Calculated properties

[r2SCAN meta-GGA] Ba11Bi9O30 in P-1: Fermi-level DOS projected onto Ba 5d orbitals (per eV per Ba atom) = 0.008, Fermi-level DOS projected onto Bi 6s orbitals (per eV per Bi atom) = 0.16, Fermi-level DOS projected onto Bi 6p orbitals (per eV per Bi atom) = 0.020, Fermi-level DOS projected onto O 2p orbitals (per eV per O atom) = 0.16
[r²SCAN+rVV10] Y3AlTe in C2/m, monoclinic: Fermi-level DOS projected onto Y 4d orbitals (per eV per Y atom) = 0.61, Fermi-level DOS projected onto Al 3p orbitals (per eV per Al atom) = 0.22, Fermi-level DOS projected onto Te 5s orbitals (per eV per Te atom) = 0.006, Fermi-level DOS projected onto Te 5p orbitals (per eV per Te atom) = 0.061
[r²SCAN+rVV10] LiBaTe2 in P4/nmm, tetragonal: Fermi-level DOS projected onto Ba 5d orbitals (per eV per Ba atom) = 0.066, Fermi-level DOS projected onto Te 5s orbitals (per eV per Te atom) = 0.007, Fermi-level DOS projected onto Te 5p orbitals (per eV per Te atom) = 0.19
[r2SCAN meta-GGA] NiAuZn in Cm, monoclinic: Fermi-level DOS projected onto Ni 3d orbitals (per eV per Ni atom) = 0.46, Fermi-level DOS projected onto Au 5d orbitals (per eV per Au atom) = 0.068, Fermi-level DOS projected onto Zn 3d orbitals (per eV per Zn atom) = 0.006
[r2SCAN meta-GGA] Sr4AgAuN2 in Amm2, orthorhombic: Fermi-level DOS projected onto Sr 4d orbitals (per eV per Sr atom) = 0.033, Fermi-level DOS projected onto Ag 4d orbitals (per eV per Ag atom) = 0.003, Fermi-level DOS projected onto Au 5d orbitals (per eV per Au atom) = 0.004, Fermi-level DOS projected onto N 2p orbitals (per eV per N atom) = 0.048
[r2SCAN meta-GGA] NpPd5Al2 in I4/mmm, tetragonal: Fermi-level DOS projected onto Np 6d orbitals (per eV per Np atom) = 0.25, Fermi-level DOS projected onto Np 5f orbitals (per eV per Np atom) = 0.47, Fermi-level DOS projected onto Pd 4d orbitals (per eV per Pd atom) = 0.14, Fermi-level DOS projected onto Al 3p orbitals (per eV per Al atom) = 0.27
[r2SCAN meta-GGA] Sc3RuSi3 in Pnma: Fermi-level DOS projected onto Sc 3d orbitals (per eV per Sc atom) = 0.56, Fermi-level DOS projected onto Ru 4d orbitals (per eV per Ru atom) = 0.60, Fermi-level DOS projected onto Si 3p orbitals (per eV per Si atom) = 0.18
[r2SCAN meta-GGA] Hf6Os7Al16 in Fm-3m, cubic: Fermi-level DOS projected onto Hf 5d orbitals (per eV per Hf atom) = 1.10, Fermi-level DOS projected onto Os 5d orbitals (per eV per Os atom) = 0.61, Fermi-level DOS projected onto Al 3p orbitals (per eV per Al atom) = 0.21
[r²SCAN+rVV10] Tl2U3Te6 in C2/m: Fermi-level DOS projected onto Tl 6s orbitals (per eV per Tl atom) = 0.001, Fermi-level DOS projected onto Tl 6p orbitals (per eV per Tl atom) = 0.024, Fermi-level DOS projected onto U 6d orbitals (per eV per U atom) = 0.17, Fermi-level DOS projected onto U 5f orbitals (per eV per U atom) = 1.23, Fermi-level DOS projected onto Te 5s orbitals (per eV per Te atom) = 0.004, Fermi-level DOS projected onto Te 5p orbitals (per eV per Te atom) = 0.13
[r2SCAN meta-GGA] SrLaAu4 in Immm: Fermi-level DOS projected onto Sr 4d orbitals (per eV per Sr atom) = 0.56, Fermi-level DOS projected onto La 5d orbitals (per eV per La atom) = 1.40, Fermi-level DOS projected onto La 4f orbitals (per eV per La atom) = 0.16, Fermi-level DOS projected onto Au 5d orbitals (per eV per Au atom) = 0.055
[r2SCAN meta-GGA] ZrV2Fe9 in R-3m, rhombohedral: Fermi-level DOS projected onto Zr 4d orbitals (per eV per Zr atom) = 0.40, Fermi-level DOS projected onto V 3d orbitals (per eV per V atom) = 0.78, Fermi-level DOS projected onto Fe 3d orbitals (per eV per Fe atom) = 0.33
[r2SCAN meta-GGA] CoRh4Ir5 in P4/mmm, tetragonal: Fermi-level DOS projected onto Co 3d orbitals (per eV per Co atom) = 1.09, Fermi-level DOS projected onto Rh 4d orbitals (per eV per Rh atom) = 1.02, Fermi-level DOS projected onto Ir 5d orbitals (per eV per Ir atom) = 1.01
[r2SCAN meta-GGA] U2AsN2 in P-3m1, trigonal: Fermi-level DOS projected onto U 6d orbitals (per eV per U atom) = 0.056, Fermi-level DOS projected onto U 5f orbitals (per eV per U atom) = 0.94, Fermi-level DOS projected onto As 4s orbitals (per eV per As atom) = 0.001, Fermi-level DOS projected onto As 4p orbitals (per eV per As atom) = 0.043, Fermi-level DOS projected onto N 2p orbitals (per eV per N atom) = 0.019
[r2SCAN meta-GGA] Sc2Rh3Pt3 in Pmmm: Fermi-level DOS projected onto Sc 3d orbitals (per eV per Sc atom) = 0.40, Fermi-level DOS projected onto Rh 4d orbitals (per eV per Rh atom) = 0.84, Fermi-level DOS projected onto Pt 5d orbitals (per eV per Pt atom) = 0.44
[r²SCAN+rVV10] La4SnP2 in I-42d: Fermi-level DOS projected onto La 5d orbitals (per eV per La atom) = 1.18, Fermi-level DOS projected onto La 4f orbitals (per eV per La atom) = 0.11, Fermi-level DOS projected onto Sn 5s orbitals (per eV per Sn atom) = 0.009, Fermi-level DOS projected onto Sn 5p orbitals (per eV per Sn atom) = 0.20, Fermi-level DOS projected onto P 3p orbitals (per eV per P atom) = 0.11
[r2SCAN meta-GGA] BaCu6Al12 in R-3m, rhombohedral: Fermi-level DOS projected onto Ba 5d orbitals (per eV per Ba atom) = 0.30, Fermi-level DOS projected onto Cu 3d orbitals (per eV per Cu atom) = 0.067, Fermi-level DOS projected onto Al 3p orbitals (per eV per Al atom) = 0.23